First-principles data

Calculations on the (10-10) face of wurtzite MgTe (#186) (atoms: as cut) with r2SCAN+rVV10 yield a semilocal ionisation potential IP = E_vac − EV of 5.27 eV and a depth of the conduction band minimum below the vacuum level in semilocal DFT of 2.12 eV.
Calculations on MoRh2O6 (#136) with r2SCAN+U yield a density ρ of 6.85 g/cm^3, a formation energy with respect to competing phases of -36 meV atom⁻¹ and a density of states at the Fermi level of 0.18 per eV per atom.
Calculations on AlCuSiSe4 (#82) with HSE yield a calculated min. direct gap of 3.18 eV and a calculated band gap in the presence of spin-orbit coupling of 3.07 eV.
With HSE, we obtain for Cd2OSe (#122) a calculated bandgap of 0.8 eV.
With r²SCAN, we obtain for MoGd2O6 (#15) a density ρ of 7.06 g/cm^3, a formation energy with respect to competing phases of -51 meV atom⁻¹ and a cohesive energy Ec of 6.56 eV per atom.
With HSE, we obtain for Nb3AlCu11GdO16 (#1) a calculated min. direct gap of 2.18 eV.
With HSE, we obtain for La7Ni4Sb3Te6 (P31m) a calculated min. direct gap of 1.34 eV and a calculated band gap in the presence of spin-orbit coupling of 0.66 eV.
Calculations on the (20-5) face of Ga2Hf6Lu4N5 (#12) with GGA-PBEsol yield an E_surf of 2.0 J m⁻².
With r²SCAN, we obtain for Tl3BiSe3 (R3m) an E_f of -0.4 eV per atom.
With HSE, we obtain for In3W4Se11 (P321) a calculated bandgap of 1.5 eV.
Calculations on Ca3Ba2B2C3N4 (#69) with r²SCAN yield an E_f of -0.9 eV per atom.
With HSEsol, we obtain for calcium ferrite-type Al2MgO4 a static k value of 14. Experiment gives Al2MgO4 (spinel, Fd-3m) a static permittivity of 8.2 (ceramic, at 1 kHz).
Calculations on Ni4DyAs2 (#136) with r²SCAN yield a cell volume per atom of 14 Å3/atom.
With r²SCAN, we obtain for Pd4AsSe7 (#4) a cell volume per atom of 21 Å3/atom.
Calculations on the (210) face of SiBrCl (#63) with r2SCAN+rVV10 yield an E_surf of 0.0 J m⁻².
Calculations on the (100) face of Zn15Mg16LiTe31F (#8) with r²SCAN yield an E_surf of 0.3 J m⁻².